Computed values

* InGaZnO4 (space group R3m) doped with 3.1×10²¹ cm⁻³ Sc on 25% of the Zn sites, Ga and Zn ordered into separate layers, periodic impurities in the neutral charge state, lattice vectors from r2SCAN before doping, SOC off: HSE06 on r2SCAN geometries (remark: this method missed its lab check) calculated change in the band gap (undoped host with as many electrons in jellium) -0.244 eV, rise of the absorption edge (undoped host with as many electrons in jellium) 1.878 eV, optical effective mass (undoped host with as many electrons in jellium) 0.610 m_e, unscreened plasma energy (undoped host with as many electrons in jellium) 2.63 eV
* 3C-SiC (space group F-43m) doped with 3.0×10²¹ cm⁻³ P occupying 6.25% of the C sites, periodic charge-neutral doping, pristine r2SCAN lattice constants, SOC not included: HSE06 on r2SCAN geometries (remark: this method missed its lab check) calculated change in the band gap (undoped host with as many electrons in jellium) -0.108 eV, optical effective mass (undoped host with as many electrons in jellium) 0.392 m_e, unscreened plasma energy (undoped host with as many electrons in jellium) 3.26 eV
* Mg-doped InP (F-43m, 7.3×10²⁰ cm⁻³, 3.7% of In sites substituted), periodic dopant array, charge state q = 0, cell fixed to the undoped r2SCAN+rVV10 lattice, no SOC: TASK on r2SCAN geometries (remark: the same calculation in HSE06 missed its lab check) calculated change in the band gap (undoped host with as many holes in jellium) 0.017 eV, rise of the absorption edge (undoped host with as many holes in jellium) 0.385 eV, optical effective mass (undoped host with as many holes in jellium) 0.503 m_e, unscreened plasma energy (undoped host with as many holes in jellium) 1.41 eV
* 2H-MoS2 (P63/mmc) with 6.25% of the S atoms replaced by As (2.3×10²¹ cm⁻³), periodically doped bulk layered solid, neutral dopants, cell held at the pristine r2SCAN+rVV10 size and shape, no spin-orbit interaction: LAK on r2SCAN+rVV10 geometries (remark: the same calculation in HSE06 missed its lab check) calculated change in the band gap (undoped host with as many holes in jellium) 0.011 eV, optical effective mass (undoped host with as many holes in jellium) 0.978 m_e, unscreened plasma energy (undoped host with as many holes in jellium) 1.80 eV
* 2H-WS2 (P63/mmc) with P on 1.56% of the S sites (5.7×10²⁰ cm⁻³), bulk layered crystal, periodic array of neutral dopants, at the undoped r2SCAN+rVV10 lattice, no spin-orbit coupling: HSE06 on r2SCAN+rVV10 geometries (remark: this method missed its lab check) calculated change in the band gap (undoped host with as many holes in jellium) -0.045 eV, optical effective mass (undoped host with as many holes in jellium) 0.694 m_e, unscreened plasma energy (undoped host with as many holes in jellium) 1.07 eV
* 4H-SiC (P63mc) with As on 0.781% of the Si sites (3.8×10²⁰ cm⁻³), periodic array of neutral dopants, site beside 4 C (quasi-cubic), at the undoped r2SCAN lattice, site symmetry 3m, no spin-orbit coupling: LAK on r2SCAN geometries (remark: the same calculation in HSE06 missed its lab check; another form is close in energy, and other methods may prefer it) calculated change in the band gap (undoped host with as many electrons in jellium) -0.009 eV, optical effective mass (undoped host with as many electrons in jellium) 0.421 m_e, unscreened plasma energy (undoped host with as many electrons in jellium) 1.11 eV
* 2H-MoS2 (P63/mmc) with 6.25% of the S atoms replaced by P (2.3×10²¹ cm⁻³), periodically doped bulk layered solid, neutral dopants, cell held at the pristine r2SCAN+rVV10 size and shape, no spin-orbit interaction: TASK on r2SCAN+rVV10 geometries (remark: the same calculation in HSE06 missed its lab check; the band edge that is followed isn't the host's outermost in this method) calculated change in the band gap (undoped host with as many holes in jellium) 0.017 eV
* 3C-SiC (space group F-43m) doped with 1.8×10²¹ cm⁻³ P occupying 3.7% of the C sites, periodic charge-neutral doping, pristine r2SCAN lattice constants, SOC not included: DFT (r2SCAN) (remark: the same calculation in HSE06 missed its lab check) calculated change in the band gap (undoped host with as many electrons in jellium) -0.016 eV, optical effective mass (undoped host with as many electrons in jellium) 0.380 m_e, unscreened plasma energy (undoped host with as many electrons in jellium) 2.55 eV
* β polymorph of Ga2O3 (C2/m) with 9.5×10²⁰ chlorine atoms per cm³ in place of 1.67% of its oxygen atoms, periodic array of neutral dopants, site beside 3 Ga (1 of them tetrahedral), at the undoped r2SCAN lattice, no spin-orbit coupling: DFT (r2SCAN) (remark: the same calculation in HSE06 missed its lab check) calculated change in the band gap (undoped host with as many electrons in jellium) -0.012 eV, rise of the absorption edge (undoped host with as many electrons in jellium) 1.039 eV, optical effective mass (undoped host with as many electrons in jellium) 0.425 m_e, unscreened plasma energy (undoped host with as many electrons in jellium) 1.76 eV
* ZnO (P63mc) with I on 6.25% of the O sites (2.6×10²¹ cm⁻³), periodic array of neutral dopants, at the undoped r2SCAN lattice, no spin-orbit coupling: LAK on r2SCAN geometries (remark: the same calculation in HSE06 missed its lab check) calculated change in the band gap (undoped host with as many electrons in jellium) -0.026 eV, rise of the absorption edge (undoped host with as many electrons in jellium) 1.948 eV, optical effective mass (undoped host with as many electrons in jellium) 0.579 m_e, unscreened plasma energy (undoped host with as many electrons in jellium) 2.51 eV
* Ga-doped SiGe (F-43m, 7.3×10²⁰ cm⁻³, 3.12% of Si sites substituted), ordered alloy, neutral dopants in a periodic supercell, undoped r2SCAN lattice parameters, without SOC: HSE06 on r2SCAN geometries (remark: this method missed its lab check) calculated change in the band gap (undoped host with as many holes in jellium) -0.006 eV, optical effective mass (undoped host with as many holes in jellium) 0.321 m_e, unscreened plasma energy (undoped host with as many holes in jellium) 1.77 eV
* 3C-SiC (F-43m) with Al on 1.56% of the Si sites (7.6×10²⁰ cm⁻³), periodic array of neutral dopants, at the undoped r2SCAN lattice, no spin-orbit coupling: HSE06 on r2SCAN geometries (remark: this method missed its lab check) calculated change in the band gap (undoped host with as many holes in jellium) -0.006 eV, optical effective mass (undoped host with as many holes in jellium) 0.659 m_e, unscreened plasma energy (undoped host with as many holes in jellium) 1.26 eV
* InGaZnO4 (R3m) with H on 6.25% of the O sites (3.1×10²¹ cm⁻³), crystal with Ga and Zn in separate layers, periodic array of neutral dopants, site beside 1 Ga and 3 Zn, at the undoped r2SCAN lattice, no spin-orbit coupling: HSE06 on r2SCAN geometries (remark: this method missed its lab check) calculated change in the band gap (undoped host with as many electrons in jellium) -0.244 eV, rise of the absorption edge (undoped host with as many electrons in jellium) 1.878 eV, optical effective mass (undoped host with as many electrons in jellium) 0.610 m_e, unscreened plasma energy (undoped host with as many electrons in jellium) 2.63 eV
* Ta-doped 2H-MoTe2 (P63/mmc) with 3.12% of Mo sites substituted (4.1×10²⁰ cm⁻³), periodically doped bulk layered solid, neutral dopants, cell held at the pristine r2SCAN+rVV10 size and shape, no spin-orbit interaction: TASK on r2SCAN+rVV10 geometries (remark: the same calculation in HSE06 missed its lab check) calculated change in the band gap (undoped host with as many holes in jellium) 0.002 eV
* 3C-SiC (F-43m) with Te on 3.12% of the C sites (1.5×10²¹ cm⁻³), periodic array of neutral dopants, at the undoped r2SCAN lattice, no spin-orbit coupling: DFT (r2SCAN) (remark: the same calculation in HSE06 missed its lab check) calculated change in the band gap (undoped host with as many electrons in jellium) -0.027 eV, optical effective mass (undoped host with as many electrons in jellium) 0.411 m_e, unscreened plasma energy (undoped host with as many electrons in jellium) 3.18 eV
* Nb-doped 2H-WS2 (P63/mmc) with 2% of W sites substituted (3.7×10²⁰ cm⁻³), periodically doped bulk layered solid, neutral dopants, cell held at the pristine r2SCAN+rVV10 size and shape, no spin-orbit interaction: TASK on r2SCAN+rVV10 geometries (remark: the same calculation in HSE06 missed its lab check) calculated change in the band gap (undoped host with as many holes in jellium) 0.003 eV, optical effective mass (undoped host with as many holes in jellium) 0.686 m_e, unscreened plasma energy (undoped host with as many holes in jellium) 0.859 eV
* Al-doped SiGe (F-43m, 3.7×10²⁰ cm⁻³, 1.56% of Ge sites substituted), ordered alloy, neutral dopants in a periodic supercell, undoped r2SCAN lattice parameters, without SOC: LAK on r2SCAN geometries (remark: the same calculation in HSE06 missed its lab check) calculated change in the band gap (undoped host with as many holes in jellium) 0.007 eV, optical effective mass (undoped host with as many holes in jellium) 0.314 m_e, unscreened plasma energy (undoped host with as many holes in jellium) 1.27 eV
* 4H-SiC (P63mc) with P on 2.08% of the C sites (1.0×10²¹ cm⁻³), periodic array of neutral dopants, site beside 4 Si (hexagonal), at the undoped r2SCAN lattice, site symmetry 3m, no spin-orbit coupling: TASK on r2SCAN geometries (remark: the same calculation in HSE06 missed its lab check; another form is close in energy, and other methods may prefer it) calculated change in the band gap (undoped host with as many electrons in jellium) -0.026 eV, optical effective mass (undoped host with as many electrons in jellium) 0.417 m_e, unscreened plasma energy (undoped host with as many electrons in jellium) 1.83 eV
* gallium-doped Si3Ge (P-4m2) containing 3.8×10²⁰ cm⁻³ of substitutional Ga_Ge (3.12% of that sublattice), ordered alloy, neutral dopants in a periodic supercell, undoped r2SCAN lattice parameters, without SOC: LAK on r2SCAN geometries (remark: the same calculation in HSE06 missed its lab check) calculated change in the band gap (undoped host with as many holes in jellium) 0.007 eV, optical effective mass (undoped host with as many holes in jellium) 0.340 m_e, unscreened plasma energy (undoped host with as many holes in jellium) 1.24 eV
* InP (F-43m) with Si on 3.12% of the P sites (6.1×10²⁰ cm⁻³), periodic array of neutral dopants, at the undoped r2SCAN+rVV10 lattice, no spin-orbit coupling: TASK on r2SCAN geometries (remark: the same calculation in HSE06 missed its lab check) calculated change in the band gap (undoped host with as many holes in jellium) 0.015 eV, rise of the absorption edge (undoped host with as many holes in jellium) 0.343 eV, optical effective mass (undoped host with as many holes in jellium) 0.500 m_e, unscreened plasma energy (undoped host with as many holes in jellium) 1.30 eV
* Ge (Fd-3m) doped with 1.56 at.% substitutional Tl (6.8×10²⁰ cm⁻³), neutral dopants in a periodic supercell, undoped r2SCAN lattice parameters, without SOC, CBM taken at L: DFT (r2SCAN) (remark: the same calculation in HSE06 missed its lab check; the band edge that is followed isn't the host's outermost in this method) calculated change in the band gap (undoped host with as many holes in jellium) 0.008 eV
* Al-doped SiGe (F-43m, 2.2×10²⁰ cm⁻³, 0.926% of Si sites substituted), ordered alloy, neutral dopants in a periodic supercell, undoped r2SCAN lattice parameters, without SOC: DFT (r2SCAN) (remark: the same calculation in HSE06 missed its lab check) calculated change in the band gap (undoped host with as many holes in jellium) 0.005 eV, optical effective mass (undoped host with as many holes in jellium) 0.288 m_e, unscreened plasma energy (undoped host with as many holes in jellium) 1.02 eV
* SnO2 (P42/mnm) with F on 2.08% of the O sites (1.1×10²¹ cm⁻³), periodic array of neutral dopants, at the undoped r2SCAN lattice, no spin-orbit coupling: TASK on r2SCAN geometries (remark: the same calculation in HSE06 missed its lab check) calculated change in the band gap (undoped host with as many electrons in jellium) -0.021 eV, rise of the absorption edge (undoped host with as many electrons in jellium) 1.390 eV, optical effective mass (undoped host with as many electrons in jellium) 0.412 m_e, unscreened plasma energy (undoped host with as many electrons in jellium) 1.96 eV
* Si3Ge (space group P-4m2) with 4.17% of the Si atoms replaced by Al (1.5×10²¹ cm⁻³), ordered alloy, periodic array of neutral dopants, site beside 2 Si and 2 Ge, at the undoped r2SCAN lattice, site symmetry mm2, no spin-orbit coupling: DFT (r2SCAN) (remark: the same calculation in HSE06 missed its lab check; another form is close in energy, and other methods may prefer it) calculated change in the band gap (undoped host with as many holes in jellium) 0.032 eV, optical effective mass (undoped host with as many holes in jellium) 0.376 m_e, unscreened plasma energy (undoped host with as many holes in jellium) 2.35 eV
* Be-doped InP (F-43m, 6.1×10²⁰ cm⁻³, 3.12% of In sites substituted), periodic dopant array, charge state q = 0, cell fixed to the undoped r2SCAN+rVV10 lattice, no SOC: TASK on r2SCAN geometries (remark: the same calculation in HSE06 missed its lab check) calculated change in the band gap (undoped host with as many holes in jellium) 0.015 eV, rise of the absorption edge (undoped host with as many holes in jellium) 0.343 eV, optical effective mass (undoped host with as many holes in jellium) 0.500 m_e, unscreened plasma energy (undoped host with as many holes in jellium) 1.30 eV
* 2H-WS2 (P63/mmc) with P on 2.08% of the S sites (7.7×10²⁰ cm⁻³), bulk layered crystal, periodic array of neutral dopants, at the undoped r2SCAN+rVV10 lattice, no spin-orbit coupling: LAK on r2SCAN+rVV10 geometries (remark: the same calculation in HSE06 missed its lab check) calculated change in the band gap (undoped host with as many holes in jellium) 0.003 eV, optical effective mass (undoped host with as many holes in jellium) 0.777 m_e, unscreened plasma energy (undoped host with as many holes in jellium) 1.17 eV
* Ge (Fd-3m) with B on 3.12% of the Ge sites (1.4×10²¹ cm⁻³), periodic array of neutral dopants, at the undoped r2SCAN lattice, no spin-orbit coupling, conduction band edge taken at L: DFT (r2SCAN) (remark: the same calculation in HSE06 missed its lab check; the band edge that is followed isn't the host's outermost in this method) calculated change in the band gap (undoped host with as many holes in jellium) 0.015 eV
* In2O3 (Ia-3) with Cl on 2.08% of the O sites (9.5×10²⁰ cm⁻³), periodic array of neutral dopants, at the undoped r2SCAN lattice, no spin-orbit coupling: HSE06 on r2SCAN geometries (remark: this method missed its lab check) calculated change in the band gap (undoped host with as many electrons in jellium) -0.108 eV, rise of the absorption edge (undoped host with as many electrons in jellium) 1.134 eV, optical effective mass (undoped host with as many electrons in jellium) 0.368 m_e, unscreened plasma energy (undoped host with as many electrons in jellium) 1.89 eV
* S-doped InAs (F-43m, 6.6×10²⁰ cm⁻³, 3.7% of As sites substituted), periodic dopant array, charge state q = 0, cell fixed to the undoped r2SCAN+rVV10 lattice, no SOC: DFT (r2SCAN) (remark: the same calculation in HSE06 missed its lab check) calculated change in the band gap (undoped host with as many electrons in jellium) -0.009 eV
* Si (Fd-3m) doped with 1.85 at.% substitutional Te (9.2×10²⁰ cm⁻³), periodic charge-neutral doping, pristine r2SCAN lattice constants, SOC not included: DFT (r2SCAN) (remark: the same calculation in HSE06 missed its lab check) calculated change in the band gap (undoped host with as many electrons in jellium) -0.019 eV, optical effective mass (undoped host with as many electrons in jellium) 0.369 m_e, unscreened plasma energy (undoped host with as many electrons in jellium) 2.62 eV
* heavily O-doped GaN (P6₃mc) at a doping level of 9.2×10²⁰ cm⁻³ (2.08% of N replaced), periodic charge-neutral doping, pristine r2SCAN lattice constants, SOC not included: DFT (r2SCAN) (remark: the same calculation in HSE06 missed its lab check) calculated change in the band gap (undoped host with as many electrons in jellium) -0.017 eV, rise of the absorption edge (undoped host with as many electrons in jellium) 1.316 eV, optical effective mass (undoped host with as many electrons in jellium) 0.419 m_e, unscreened plasma energy (undoped host with as many electrons in jellium) 1.73 eV
* Ge (Fd-3m) doped with 1.85 at.% substitutional P (8.1×10²⁰ cm⁻³), neutral dopants in a periodic supercell, undoped r2SCAN lattice parameters, without SOC, CBM taken at L: DFT (r2SCAN) (remark: the same calculation in HSE06 missed its lab check; the band edge that is followed isn't the host's outermost in this method) calculated change in the band gap (undoped host with as many electrons in jellium) -0.008 eV